Simulation summary

Crystal, Symmetry, Theory, Lowest optical phonon frequency at Γ (imaginary shown as negative) [cm-1]
Rb5InC2O6F2, Pm, SevenNet-l3i5 (machine-learned potential), -62.33